Computed values

- reaction Al(CH3)3* → Al(CH3)2* + CH3* on Al/Ni-terminated NiAl(110) precovered with 2.4 dmap per nm², 1.64 nm² cell, dmap: 1-dimethylamino-2-propoxide: RPBE//rev-vdW-DF2 (remark: this method puts whole depositions too far uphill; the layer rearranges into a higher form than its reference, and a lower one may exist; the layer rearranges into a lower form than its reference; the layer has a lower arrangement that the search missed) reaction energy with each species adsorbed separately 0.03 eV
- inward migration of chlorine at the Ni/Si-terminated (111) surface of NiSi, axes b < a < c, 1.3 Cl atoms/nm², from its most stable site on the surface to that 2.15 to 4.3 Å deep: rev-vdW-DF2 (remark: not checked against measurements; a whole plane shifted sideways, so it may depend on the slab's size; rough, as the saddle is mainly a motion of other atoms; the saddle leads to a state with a displaced host atom) ΔE_ZPE (transition state minus initial state) 0 eV
- clean Mo(110) surface, band of the symmetric C-H stretch of CH3 bonded to N (one mode per cell) at the reacting site after the step SiMe3(NMe2) → SiMe3* + NMe2*, in-plane cell area of 1.1 nm²: r²SCAN+rVV10 (remark: such values missed their lab check in r2SCAN+rVV10; the product may have lower forms) harmonic frequency 2886 cm-1, anharmonic wavenumber estimated from a Morse potential 2749 cm-1, harmonic frequency with H replaced by D 2080 cm-1
- YAG (Y3Al5O12) in Ia-3d, interstitial Ar, in the growth that favours it most, with chemical potentials relative to the elements of 0 eV for Ar: r²SCAN with HSE06 band edges (remark: a lower state may be missing; not checked against measurements) ΔEf(q = +1) with the Fermi energy at the VBM 5.99 eV, ΔEf(q = 0) with the Fermi energy at the VBM 8.48 eV, formation energy with the Fermi level at midgap 8.48 eV